| Crystal | Space group | Case | Functional | Remark | Result |
|---|---|---|---|---|---|
| Li2 O6 Ti1 W1 | R3 | +2.4% uniaxial deformation along [0001] | MACE-MPA-0 (machine-learned potential) | - | strain energy Es 3.205 meV per atom; uniaxial stress σ (positive in tension) 4.094 GPa |
| In1 N6 Sc4 Y1 | C2/m | biaxially strained by +2.4% in the (001) plane | r²SCAN | doubtful | strain energy Es 18.35 meV per atom |
| laitakarite (Bi4Se3) | R-3m | +1.6% biaxial strain in the (0001) plane | PBE+D3(BJ) | - | strain energy Es 3.173 meV per atom; average in-plane stress (tensile positive) 1.063 GPa |
| Al1 Ga2 N3 | Immm | -3% uniaxial deformation along [100] | GGA-PBEsol | - | strain energy Es 12.03 meV per atom; uniaxial stress σ (positive in tension) -14.59 GPa |
| Co11Pd3 | P3m1 | +1.2% biaxial strain in the (0001) plane | MACE-MPA-0 (machine-learned potential) | - | strain energy Es 4.230 meV per atom; average in-plane stress (tensile positive) 4.539 GPa |
| HfO2 | P42/nmc | -0.8% uniaxial strain along [100] | r²SCAN | - | strain energy Es 0.539 meV per atom; uniaxial stress σ (positive in tension) -1.947 GPa |
| InGa3O6 | Cm | +1% biaxial strain in the (010) plane, other dimensions held | GFN1-xTB (tight binding) | - | strain energy Es 1.425 meV per atom; average in-plane stress (tensile positive) 1.766 GPa |
| beta-trisilicon tetranitride | - | biaxially strained by -1% in the (0001) plane | PBEsol+D3(BJ) | - | strain energy Es 3.607 meV per atom; average in-plane stress (tensile positive) -5.595 GPa |
| Al3 Co2 Cu1 W2 | Pmmm | (100) biaxial strain, ε∥ = +1.5%, ε⊥ = 0 | EAM (force field) | doubtful: it relaxed to a cell whose proportions differ from the given one's by over 8% | strain energy Es 5.952 meV per atom; average in-plane stress (tensile positive) 4.225 GPa |
| pyrophanite (manganese(II) titanate) | R-3 | shear strain of +1.12% between the [1-100] and [11-20] directions | rigid-ion Morse (force field) | - | strain energy Es 0.399 meV per atom; shear stress σs 1.013 GPa |
| O6 Si2 Sn1 | C222 | -1.2% uniaxial deformation along [010] | MACE-MPA-0 (machine-learned potential) | - | strain energy Es 0.402 meV per atom; uniaxial stress σ (positive in tension) -0.642 GPa |
| Cr2 Si6 W1 | C222 | biaxially strained by -1% in the (001) plane | GGA-PBEsol | - | strain energy Es 3.621 meV per atom; average in-plane stress (tensile positive) -4.736 GPa |
| S1 Se1 W1 | P-3m1 | -0.75% uniaxial deformation along [11-20] | GFN1-xTB (tight binding) | - | strain energy Es 0.607 meV per atom; uniaxial stress σ (positive in tension) -1.454 GPa |
| Mo1 S2 Te2 W1 | P-6m2 | shear strain of +1.8% between the [11-20] and [1-100] directions | rev-vdW-DF2 | - | strain energy Es 0.442 meV per atom; shear stress σs 0.774 GPa |
| Ge2PbC3 | P3m1 | -2.25% uniaxial strain along [0001] | MACE-MPA-0 (machine-learned potential) | doubtful: it relaxed to a cell whose proportions differ from the given one's by over 8% | strain energy Es 2.719 meV per atom; uniaxial stress σ (positive in tension) -2.728 GPa |
| Cd1 Mg5 O6 | C2/m | biaxially strained by +1.5% in the (001) plane | PET-MAD-S 1.6 (machine-learned potential) | - | strain energy Es 4.824 meV per atom; average in-plane stress (tensile positive) 4.994 GPa |
| Ba2 Ca1 O9 Ti3 | P4/mmm | biaxially strained by +0.5% in the (001) plane | SevenNet-0 (machine-learned potential) | - | strain energy Es 0.632 meV per atom; average in-plane stress (tensile positive) 1.587 GPa |
| Cd1 Mg1 Te4 Zn2 | Pm | (001) biaxial strain, ε∥ = -2.25%, ε⊥ = 0 | PET-OMAD-S+D3(BJ) (machine-learned potential) | - | strain energy Es 10.36 meV per atom; average in-plane stress (tensile positive) -2.618 GPa |
| Zr2Ni | I4/mcm | +1.2% biaxial strain in the (001) plane | PET-OMat-S (machine-learned potential) | - | strain energy Es 2.904 meV per atom; average in-plane stress (tensile positive) 2.147 GPa |
| GaAlSb2 | Cm | +3.6% uniaxial strain along [100], other dimensions held | PET-OMAD-S (machine-learned potential) | - | strain energy Es 10.53 meV per atom; uniaxial stress σ (positive in tension) 3.188 GPa |
| As1 Ga3 In1 N3 | P3m1 | -1.2% uniaxial deformation along [0001] | GFN1-xTB (tight binding) | - | strain energy Es 0.805 meV per atom; uniaxial stress σ (positive in tension) -1.443 GPa |
| Ga1 Ge2 Sb1 Te5 | P3m1 | (0001) biaxial strain, ε∥ = +3%, ε⊥ = 0 | rev-vdW-DF2 | - | strain energy Es 14.19 meV per atom; average in-plane stress (tensile positive) 2.558 GPa |
| Al2 As3 Ga1 | I-4m2 | +2% uniaxial deformation along [001] | GFN1-xTB (tight binding) | - | strain energy Es 1.434 meV per atom; uniaxial stress σ (positive in tension) 1.042 GPa |
| Co3 Ru1 Si4 | R3 | biaxially strained by +3% in the (0001) plane | MACE-MPA-0 (machine-learned potential) | - | strain energy Es 24.00 meV per atom; average in-plane stress (tensile positive) 10.67 GPa |
| Hf1 N6 Ti5 | P2/m | (001) biaxial strain, ε∥ = -3.6%, ε⊥ = 0 | PET-OMat-S (machine-learned potential) | - | strain energy Es 54.32 meV per atom; average in-plane stress (tensile positive) -25.98 GPa |
| Mo1 S3 Se1 W1 | P3m1 | biaxially strained by -1.5% in the (0001) plane | rev-vdW-DF2 | - | strain energy Es 7.247 meV per atom; average in-plane stress (tensile positive) -4.224 GPa |
| GeSi2N4 | R3m | -3% uniaxial strain along [0001] | GGA-PBE | - | strain energy Es 16.38 meV per atom; uniaxial stress σ (positive in tension) -19.57 GPa |
| Sc3Al2N5 | C2/m | -4.5% biaxial strain in the (100) plane | PET-MAD-S 1.6 (machine-learned potential) | - | strain energy Es 70.72 meV per atom; average in-plane stress (tensile positive) -26.81 GPa |
| Pd1 S1 Se1 | Pca2_1 | (001) biaxial strain, ε∥ = +1.5%, ε⊥ = 0 | rVV10 | - | strain energy Es 3.790 meV per atom; average in-plane stress (tensile positive) 1.828 GPa |
| Hf3Ti2N5 | R-3m | +2% uniaxial strain along [0001] | PET-OMAD-S (machine-learned potential) | - | strain energy Es 3.265 meV per atom; uniaxial stress σ (positive in tension) 5.083 GPa |
| dicopper tin trisulfide (Cu2SnS3) | Cc | biaxially strained by +2.4% in the (001) plane | PBEsol+D3(BJ) | - | strain energy Es 9.098 meV per atom; average in-plane stress (tensile positive) 3.392 GPa |
| Mo1 Si6 W2 | C2/m | (001) biaxial strain, ε∥ = -4.5%, ε⊥ = 0 | PET-OMAD-S (machine-learned potential) | - | strain energy Es 102.7 meV per atom; average in-plane stress (tensile positive) -30.73 GPa |